WC run on W2RuNi2Si4 (P3m1), (11-20) facet, 7.8-Å-thick slab finished: workfunction = 4.54 eV
r²SCAN+D3(BJ)+SOC run on Sc4SnC2Se (P-6m2) finished: near-Fermi-level density of states (DOS, window half-width ≈ 0.2 eV) = 0.206 states/eV per atom
LDA run on KNaAl2Ge2 (P4mm), Si substituting for Ge (site 2 of 2), 12.5% Si finished: theoretical HOMO-LUMO gap = 0.000 eV
HSE run on TaWReS6, freestanding sheet finished: conduction band minimum below the vacuum level = 4.23 eV